Relaxed structures from a DFT study of O on P's site at the In core of the perfect 60° dislocation in InP (F-43m)

They can include metastable forms and reference structures, such as a clean host or a free molecule. Learned potentials proposed many of the starting structures, and made any amorphous part.

The defect in the dipole's cell (In288OP287, charge +1), relaxed in r2SCAN:
576
Lattice="19.6787 -20.5315 -0.9592 23.5939 20.5315 0.4259 0 0 16.707" pbc="T T T"
P 23.961 -3.839 -0.057
In 19.06 -2.977 -0.064
P 16.721 -3.884 0.041
In 26.368 -2.978 -0.018
P 21.724 -7.252 0.127
In 24.127 -6.402 0.102
P 21.504 -17.531 0.21
In 23.965 -16.657 0.204
P 24.131 -14.089 0.225
In 26.578 -13.264 0.231
P 26.641 -10.673 0.197
In 21.779 -9.815 0.202
In 29.076 -9.825 0.223
P 29.096 -7.202 0.153
In 16.913 -6.422 0.209
In 31.545 -6.333 0.244
P 31.644 -3.672 0.201
P 11.424 -0.634 0.238
In 16.78 -16.681 0.262
P 16.936 -14.129 0.333
In 19.335 -13.241 0.26
P 19.38 -10.684 0.261
In 14.624 -9.851 0.396
P 14.557 -7.322 0.409
In 34.262 -2.914 0.425
P 12.245 -10.717 0.531
In 12.068 -3.086 0.455
In 9.832 -6.614 0.641
P 42.124 -0.464 0.582
In 37.414 0.438 0.606
P 34.899 -0.403 0.671
P 7.416 -7.329 0.764
P 9.807 -4.127 0.803
P 37.963 2.951 0.759
In 5.358 -2.931 0.933
In 33.416 4.064 0.944
In 35.852 7.3 0.886
P 33.435 6.567 0.992
P 6.032 -0.444 1.143
In 1.307 0.469 1.105
P 31.064 3.181 1.053
In 31.021 10.687 1.1
In 8.566 0.383 1.169
P 9.208 2.897 1.196
In 28.665 7.353 1.161
P 28.623 9.876 1.199
In 11.793 3.596 1.279
P 11.772 6.245 1.259
P 26.313 6.433 1.299
In 14.188 7.193 1.324
P 14.212 9.812 1.266
P 21.487 9.814 1.344
In 16.648 10.658 1.33
In 23.882 10.702 1.311
P 16.734 13.244 1.333
P 23.952 13.256 1.348
In 26.348 14.158 1.298
P 16.858 2.95 1.446
In 26.445 3.892 1.357
P 19.115 6.387 1.384
In 21.516 7.253 1.372
In 19.181 14.087 1.369
P 19.407 16.65 1.439
P 26.544 16.705 1.395
In 21.865 17.546 1.439
P 14.928 -0.56 1.468
P 24.112 2.963 1.46
In 19.262 3.822 1.475
P 29.317 -0.43 1.564
In 17.267 0.4 1.637
P 22.19 -0.46 1.715
In 24.554 0.436 1.693
P 20.297 -3.848 2.043
In 22.677 -2.986 2.006
In 31.388 0.864 2.025
P 27.686 -3.814 2.092
In 15.508 -3.008 2.111
In 30.109 -2.892 2.136
P 25.379 -7.248 2.199
In 20.495 -6.4 2.209
In 27.8 -6.397 2.227
P 17.912 -17.569 2.34
In 20.338 -16.659 2.3
P 20.513 -14.101 2.343
In 22.933 -13.234 2.313
P 22.989 -10.668 2.292
P 30.277 -10.735 2.325
In 25.411 -9.825 2.279
P 18.118 -7.275 2.297
In 15.801 -13.235 2.435
In 18.191 -9.822 2.354
P 32.753 -7.201 2.352
P 15.809 -10.697 2.473
In 13.368 -6.481 2.511
In 35.221 -6.407 2.463
P 13.229 -3.961 2.522
P 35.409 -3.826 2.526
In 11.054 -9.907 2.637
In 37.923 -2.999 2.574
P 11.021 -7.401 2.711
P 38.526 -0.483 2.68
In 40.991 0.435 2.668
In 34.006 0.687 2.847
In 6.291 -6.438 2.871
In 8.78 -3.173 2.921
In 36.934 3.922 2.869
P 6.378 -3.904 3.001
P 34.538 3.163 3.002
P 37.006 6.446 2.959
In 32.259 7.379 3.099
P 2.435 -0.423 3.19
In 4.907 0.465 3.226
In 29.91 4.059 3.16
P 29.867 6.563 3.241
P 32.222 9.889 3.173
P 9.527 -0.73 3.289
P 5.469 2.995 3.25
In 7.982 3.792 3.279
P 8.099 6.379 3.284
In 10.566 7.173 3.335
In 13.011 10.707 3.35
In 27.45 10.729 3.301
In 13.563 0.251 3.432
P 13.137 2.834 3.391
P 27.649 3.002 3.437
P 15.451 6.362 3.43
In 25.116 7.285 3.395
P 17.864 9.804 3.424
P 25.071 9.834 3.387
In 20.283 10.664 3.433
P 27.486 13.266 3.37
In 22.782 14.117 3.443
In 15.553 3.773 3.503
In 22.899 3.841 3.541
P 22.739 6.395 3.458
In 17.873 7.226 3.464
P 20.366 13.23 3.456
P 23.009 16.673 3.521
In 25.431 17.594 3.494
P 20.523 2.963 3.578
In 28.089 0.485 3.693
P 18.562 -0.458 3.763
P 25.774 -0.477 3.821
In 20.935 0.423 3.774
P 23.938 -3.852 4.123
In 19.062 -2.976 4.112
In 26.343 -2.994 4.14
P 16.722 -3.881 4.218
P 21.716 -7.258 4.304
P 29.095 -7.197 4.327
In 24.12 -6.413 4.276
P 31.575 -3.563 4.279
P 21.501 -17.53 4.383
In 16.799 -16.678 4.443
In 23.963 -16.658 4.38
P 24.131 -14.09 4.401
In 26.578 -13.263 4.408
In 19.341 -13.24 4.439
P 19.379 -10.685 4.439
P 26.642 -10.674 4.373
In 21.778 -9.819 4.38
In 29.078 -9.816 4.401
In 16.915 -6.418 4.385
In 31.516 -6.228 4.386
P 11.425 -0.633 4.418
P 16.945 -14.126 4.512
In 14.628 -9.845 4.573
P 14.559 -7.317 4.586
In 12.07 -3.085 4.633
In 34.204 -2.894 4.592
P 12.248 -10.709 4.709
In 9.833 -6.613 4.818
P 42.119 -0.459 4.752
In 37.463 0.439 4.79
P 7.416 -7.327 4.941
P 34.991 -0.418 4.866
P 37.991 2.957 4.941
P 9.809 -4.126 4.981
In 5.359 -2.931 5.108
In 33.44 4.076 5.116
In 35.858 7.309 5.064
P 31.081 3.196 5.241
P 33.44 6.579 5.173
P 6.031 -0.444 5.319
In 8.565 0.383 5.345
In 1.303 0.47 5.279
In 28.66 7.362 5.344
In 31.021 10.69 5.279
P 9.207 2.897 5.373
P 11.771 6.247 5.436
P 28.622 9.883 5.379
In 11.791 3.597 5.456
In 26.453 3.871 5.527
P 26.317 6.417 5.475
In 14.187 7.193 5.505
In 21.52 7.25 5.543
P 14.214 9.81 5.453
P 21.489 9.811 5.518
In 16.649 10.661 5.508
In 23.885 10.698 5.48
P 16.734 13.246 5.516
P 23.954 13.254 5.521
In 19.179 14.089 5.548
In 26.349 14.157 5.47
P 14.937 -0.557 5.644
P 16.862 2.949 5.621
P 24.113 2.959 5.641
In 19.267 3.819 5.648
P 19.118 6.384 5.559
P 19.406 16.653 5.618
P 26.545 16.705 5.57
In 21.863 17.55 5.616
In 17.28 0.4 5.811
P 22.186 -0.463 5.902
P 29.308 -0.408 5.894
In 24.548 0.432 5.887
P 20.29 -3.851 6.223
In 22.668 -2.99 6.185
In 31.414 0.87 6.183
P 27.688 -3.805 6.255
In 15.512 -3.006 6.289
In 30.121 -2.877 6.305
P 25.378 -7.247 6.375
In 20.493 -6.402 6.387
In 27.797 -6.385 6.394
P 17.927 -17.568 6.522
In 20.348 -16.657 6.48
P 20.518 -14.1 6.522
In 22.936 -13.233 6.491
P 22.991 -10.667 6.469
P 30.278 -10.729 6.502
In 18.192 -9.822 6.531
In 25.412 -9.823 6.455
P 18.116 -7.275 6.474
P 32.729 -7.158 6.497
In 15.805 -13.232 6.611
In 35.205 -6.394 6.635
P 15.81 -10.696 6.65
In 13.371 -6.477 6.689
P 13.232 -3.958 6.7
P 35.389 -3.815 6.685
In 37.909 -2.994 6.746
In 11.056 -9.903 6.815
P 11.023 -7.397 6.889
P 38.557 -0.487 6.868
In 41.01 0.436 6.852
In 6.292 -6.435 7.048
In 34.034 0.683 6.993
In 36.944 3.924 7.043
In 8.78 -3.172 7.097
P 37.011 6.448 7.136
P 6.378 -3.902 7.178
P 34.55 3.163 7.176
In 29.91 4.064 7.34
In 32.26 7.386 7.278
P 2.431 -0.421 7.366
In 4.905 0.465 7.402
P 5.468 2.996 7.427
P 29.868 6.569 7.421
P 32.223 9.895 7.352
P 9.526 -0.729 7.465
In 7.982 3.793 7.456
P 8.1 6.38 7.462
In 10.566 7.177 7.512
In 13.002 10.741 7.516
In 27.447 10.738 7.478
P 27.485 13.273 7.547
In 13.563 0.253 7.604
P 13.138 2.836 7.566
P 27.646 3.015 7.633
P 15.454 6.361 7.607
P 22.738 6.397 7.633
In 17.875 7.227 7.638
In 25.113 7.289 7.56
P 17.866 9.804 7.599
P 25.071 9.837 7.56
In 20.285 10.664 7.607
P 20.369 13.23 7.631
In 22.784 14.118 7.617
In 15.554 3.773 7.678
In 22.896 3.843 7.715
P 23.01 16.674 7.696
In 25.433 17.594 7.67
P 20.521 2.963 7.755
P 18.567 -0.457 7.946
P 25.778 -0.468 8.025
In 20.941 0.424 7.961
In 28.09 0.511 7.996
P 23.94 -3.848 8.3
In 19.065 -2.975 8.294
In 26.344 -2.988 8.298
In 24.121 -6.41 8.45
P 16.725 -3.88 8.398
P 21.718 -7.256 8.482
P 29.094 -7.191 8.498
P 31.568 -3.547 8.47
P 21.504 -17.53 8.565
In 16.804 -16.677 8.621
In 23.965 -16.657 8.559
P 24.133 -14.089 8.58
In 26.58 -13.261 8.586
In 19.342 -13.239 8.617
P 19.38 -10.684 8.616
P 26.643 -10.671 8.551
In 21.779 -9.817 8.556
In 29.078 -9.81 8.576
In 16.917 -6.418 8.564
In 31.512 -6.215 8.556
P 11.425 -0.631 8.591
P 16.946 -14.125 8.69
In 14.629 -9.844 8.75
P 14.561 -7.316 8.764
In 12.07 -3.083 8.81
In 34.202 -2.893 8.763
P 12.249 -10.708 8.886
P 42.124 -0.461 8.939
In 9.834 -6.611 8.996
P 35.001 -0.422 9.027
In 37.472 0.44 8.963
P 7.417 -7.323 9.119
P 37.997 2.957 9.117
P 9.809 -4.124 9.158
In 35.859 7.309 9.238
In 5.359 -2.929 9.285
In 33.443 4.074 9.281
P 33.442 6.578 9.349
P 31.08 3.204 9.421
P 6.031 -0.442 9.496
In 8.566 0.384 9.521
In 1.307 0.47 9.461
P 9.208 2.899 9.55
In 28.656 7.375 9.516
In 31.022 10.694 9.457
In 11.792 3.599 9.632
P 11.772 6.25 9.613
P 14.211 9.821 9.615
P 28.621 9.895 9.555
In 26.349 14.159 9.648
In 26.431 3.907 9.694
P 19.117 6.386 9.734
P 26.308 6.446 9.65
In 14.187 7.201 9.676
In 21.518 7.252 9.718
P 21.49 9.813 9.693
In 16.649 10.665 9.68
In 23.885 10.702 9.653
P 16.731 13.25 9.682
P 23.954 13.257 9.696
In 19.178 14.09 9.721
P 26.545 16.707 9.747
P 14.93 -0.56 9.818
P 16.859 2.95 9.797
P 24.106 2.966 9.821
In 19.262 3.822 9.822
P 19.403 16.654 9.787
In 21.862 17.549 9.791
In 17.269 0.399 9.983
P 22.202 -0.453 10.094
In 24.568 0.445 10.087
P 29.29 -0.369 10.231
P 20.303 -3.845 10.404
P 27.686 -3.802 10.423
In 22.683 -2.981 10.367
In 31.408 0.902 10.415
In 15.51 -3.007 10.466
In 30.099 -2.853 10.482
P 22.992 -10.664 10.647
In 25.413 -9.819 10.63
P 25.381 -7.242 10.551
In 20.499 -6.397 10.565
In 27.8 -6.383 10.564
P 17.92 -17.568 10.705
In 20.344 -16.657 10.66
P 20.517 -14.099 10.701
In 22.936 -13.232 10.668
P 30.278 -10.725 10.678
In 18.193 -9.82 10.709
P 18.121 -7.273 10.653
P 32.743 -7.166 10.654
In 15.803 -13.232 10.788
P 15.811 -10.696 10.828
In 35.218 -6.397 10.809
In 13.37 -6.478 10.866
P 13.23 -3.959 10.877
P 35.398 -3.817 10.853
In 37.917 -2.996 10.92
In 11.058 -9.903 10.992
In 41.003 0.436 11.035
P 11.023 -7.398 11.066
P 38.543 -0.485 11.055
In 34.043 0.679 11.136
In 6.291 -6.433 11.225
In 36.946 3.926 11.214
In 8.78 -3.171 11.274
P 34.556 3.154 11.339
P 37.009 6.448 11.312
P 6.377 -3.9 11.355
P 2.435 -0.422 11.546
In 29.904 4.102 11.509
In 32.265 7.39 11.453
P 32.226 9.898 11.53
P 9.526 -0.729 11.642
In 4.908 0.466 11.58
P 5.47 2.997 11.606
In 7.984 3.795 11.634
P 8.101 6.383 11.639
P 29.867 6.598 11.595
P 13.138 2.836 11.742
In 10.567 7.179 11.689
In 25.103 7.306 11.738
P 25.067 9.85 11.737
In 13.007 10.731 11.689
In 27.447 10.74 11.658
P 27.485 13.275 11.725
In 13.563 0.253 11.781
P 27.625 3.094 11.807
P 15.453 6.363 11.779
P 22.733 6.403 11.81
In 17.875 7.228 11.814
P 17.866 9.805 11.773
In 20.285 10.665 11.783
P 20.368 13.23 11.805
In 22.784 14.117 11.794
In 25.432 17.594 11.847
P 20.513 2.968 11.931
In 15.553 3.775 11.853
In 22.887 3.85 11.893
P 23.01 16.673 11.871
P 18.546 -0.463 12.116
In 20.912 0.427 12.124
P 25.817 -0.428 12.245
In 28.095 0.638 12.32
P 23.975 -3.825 12.485
In 19.06 -2.978 12.469
In 26.38 -2.946 12.464
In 24.134 -6.391 12.626
P 16.721 -3.886 12.573
P 31.61 -3.563 12.615
P 21.505 -17.53 12.742
In 23.966 -16.656 12.736
P 26.644 -10.666 12.727
In 21.783 -9.809 12.733
P 21.73 -7.246 12.66
P 29.097 -7.184 12.675
In 16.911 -6.424 12.74
In 31.535 -6.274 12.724
In 16.793 -16.677 12.803
P 24.133 -14.087 12.757
In 26.581 -13.259 12.764
In 19.34 -13.237 12.794
P 19.384 -10.681 12.793
In 29.079 -9.812 12.756
P 11.425 -0.631 12.767
P 16.942 -14.126 12.867
In 14.619 -9.857 12.928
P 14.555 -7.327 12.94
In 34.242 -2.909 12.945
In 12.069 -3.083 12.987
P 12.239 -10.73 13.063
P 42.122 -0.462 13.117
In 37.455 0.442 13.15
In 9.833 -6.611 13.172
P 34.962 -0.42 13.197
P 7.417 -7.322 13.296
P 9.808 -4.124 13.334
P 37.978 2.957 13.298
In 33.394 4.022 13.428
In 35.837 7.284 13.414
In 5.358 -2.93 13.462
P 31.043 3.102 13.547
P 33.419 6.533 13.52
In 1.307 0.47 13.638
In 31.022 10.696 13.634
P 6.032 -0.444 13.673
In 8.566 0.384 13.699
P 9.208 2.898 13.727
In 28.658 7.376 13.702
P 28.621 9.895 13.736
In 11.793 3.597 13.809
P 11.773 6.247 13.788
P 26.298 6.477 13.832
P 14.214 9.814 13.789
In 23.883 10.702 13.836
In 26.348 14.158 13.827
In 26.416 3.948 13.878
P 19.115 6.387 13.912
In 14.189 7.195 13.852
In 21.516 7.254 13.898
P 21.487 9.815 13.872
In 16.65 10.661 13.856
P 16.733 13.247 13.859
P 23.953 13.256 13.875
In 19.181 14.088 13.898
P 26.544 16.706 13.924
P 14.928 -0.561 13.996
P 16.857 2.95 13.974
P 24.099 2.976 13.996
In 19.26 3.823 14.002
P 19.407 16.651 13.963
In 21.865 17.547 13.967
O 29.076 0.212 14.227
In 17.267 0.4 14.162
In 24.484 0.442 14.24
P 22.142 -0.467 14.255
In 22.675 -2.986 14.539
In 31.132 0.69 14.45
P 20.296 -3.852 14.577
P 27.761 -3.712 14.62
In 15.508 -3.009 14.642
P 25.405 -7.209 14.73
In 20.492 -6.404 14.74
In 20.345 -16.654 14.835
In 22.941 -13.222 14.844
P 23.003 -10.651 14.823
In 25.427 -9.801 14.808
P 18.115 -7.282 14.828
P 32.743 -7.185 14.846
In 27.83 -6.357 14.752
In 30.291 -3.287 14.757
P 17.921 -17.569 14.879
P 20.521 -14.095 14.876
P 30.279 -10.733 14.854
In 18.183 -9.831 14.884
In 15.78 -13.253 14.963
P 15.8 -10.712 15.003
In 13.368 -6.482 15.041
In 35.217 -6.409 14.989
P 35.411 -3.828 15.04
P 13.229 -3.962 15.053
In 37.928 -3 15.099
In 11.053 -9.909 15.166
P 11.021 -7.403 15.241
P 38.536 -0.486 15.232
In 40.999 0.435 15.211
In 33.957 0.635 15.285
In 6.29 -6.434 15.403
In 36.883 3.882 15.392
P 6.376 -3.901 15.532
In 8.779 -3.172 15.451
P 34.46 3.113 15.519
P 36.982 6.414 15.488
In 32.259 7.376 15.623
P 2.436 -0.424 15.722
In 29.93 4.044 15.656
P 32.222 9.886 15.702
P 9.525 -0.73 15.819
In 4.908 0.465 15.757
P 5.47 2.995 15.782
In 7.984 3.792 15.81
P 8.101 6.379 15.815
P 29.872 6.55 15.762
In 27.446 10.739 15.838
P 13.137 2.834 15.92
In 10.568 7.173 15.865
In 25.103 7.305 15.933
P 25.066 9.849 15.922
In 13.011 10.716 15.865
P 27.484 13.274 15.903
In 13.562 0.251 15.959
P 27.633 3.072 15.953
In 15.553 3.774 16.032
P 15.452 6.362 15.958
P 22.732 6.404 15.992
In 17.874 7.227 15.993
P 17.864 9.804 15.952
In 20.284 10.663 15.963
P 20.368 13.229 15.984
In 22.784 14.116 15.973
P 23.01 16.671 16.049
In 25.432 17.593 16.025
In 28.049 0.566 16.112
P 20.514 2.968 16.111
In 22.887 3.851 16.074
P 18.545 -0.461 16.297
P 25.781 -0.474 16.32
In 20.911 0.428 16.314
